Simulation summary

Within r2SCAN+U, monoclinic Sr₄Cu₂O₇ (space group P2₁/c) is found to have a B0 of 105 GPa. Within r²SCAN, rhombohedral Rh₃Ir₂Al₅ (space group R3̄m) is found to have a B0 of 229 GPa. tetragonal Tb₂CrTaO₇ (space group P4₁22) was studied in r2SCAN+U, where its B0 equals 193 GPa. Within GGA-PBEsol, trigonal Mg₄Ti₂O₃N₃ (space group P3̄m1) is found to have a B0 of 196 GPa. triclinic Hg₃V₂O₆ (space group P1̄) was studied in r²SCAN, where its B0 equals 36 GPa. Within r²SCAN, orthorhombic La₄O₂NTe₂F (space group C222) is found to have a B0 of 67 GPa. Within r²SCAN, cubic TaWRe₂ (space group Fm3̄m) is found to have a B0 of 327 GPa. Within r2SCAN+rVV10, trigonal Ca₂RuC₁₈H₁₈Br₆ (space group P3̄) is found to have a B0 of 45 GPa. cubic Ca₂Y₆SbSe₇ (space group Fm3̄m) was studied in GGA-PBEsol, where its B0 equals 75 GPa. rhombohedral KZrS₂ (space group R3̄m) was studied in r²SCAN, where its B0 equals 61 GPa. monoclinic Cu₂CdGeSe₃S (space group Cm) was studied in r²SCAN, where its B0 equals 67 GPa. Within r²SCAN, cubic WFeSi (space group F4̄3m) is found to have a B0 of 251 GPa. In the lab, Fe2O3 (R-3c) shows a bulk modulus of 227 GPa. Rh2O3(II)-type iron sesquioxide was studied in r2SCAN+U, where its B0 equals 215 GPa. La4Al3 (space group P6/mmm) was studied in GGA-PBEsol, where its B0 equals 50 GPa. Within r²SCAN, triclinic Sr₃Zr₂Ti(BO₃)₆ (space group P1̄) is found to have a B0 of 112 GPa. NaBiMo2O6 (space group Fm-3m) was studied in r²SCAN, where its B0 equals 202 GPa. Within r²SCAN, monoclinic Ag₂MgF₈ (space group P2₁/c) is found to have a B0 of 33 GPa. Within r²SCAN, orthorhombic disilicon dinitride oxide (space group Aea2) is found to have a B0 of 178 GPa. Within r2SCAN+rVV10, NaSnTe2 (space group R-3m) is found to have a B0 of 34 GPa. Within r2SCAN+D4, rhombohedral HfZr (space group R3̄m) is found to have a B0 of 97 GPa. Within r2SCAN+rVV10, cubic LiZr₄Rh₄Cu₃Sn₄ (space group P4̄3m) is found to have a B0 of 159 GPa. Within r2SCAN+U, orthorhombic LiCu₂GaTi₂O₈ (space group Imm2) is found to have a B0 of 146 GPa. tetragonal Ta₂W₃Ge₂Si₈ (space group I4/mmm) was studied in r2SCAN+rVV10, where its B0 equals 212 GPa. Fe2NiPd (space group P4/mmm) was studied in r²SCAN, where its B0 equals 186 GPa.